With hybrid DFT (HSE06), we obtain for Mg₂Ir₅AlB₂ [P4/mbm] (r²SCAN geometry) a product ρλ of resistivity and mean free path (constant mean free path, along a) of 24.2 ×10⁻¹⁶ Ω m², a product ρλ of resistivity and mean free path (constant mean free path, along c) of 11.2 ×10⁻¹⁶ Ω m² and a product ρλ of resistivity and mean free path (constant mean free path, from the conductivity's mean over directions) of 17.4 ×10⁻¹⁶ Ω m².